DFT results

PBEsol ΔSCF on r²SCAN+rVV10 geometries run on hydroxylated m-HfO2(-111) with terminal and bridging OH coverages of 2.3 and 2.3 nm⁻², surface Hf atom (bonded to 6 O, and to N of the adsorbate; 1.5 Å below the adsorbate-free surface's top heavy atom) beside the adsorbed product of the step O-H* + Ta(NMe2)5 → O-Ta(NMe2)4* + HNMe2, adsorbed at an areal density of 0.76/nm² (remark: its lab check passed, but had no case like this; the product may have lower forms; less sure for a transition metal in a compound) finished: core-level Hf 4f7/2 binding-energy shift (relative to the substrate's own line) = -0.01 eV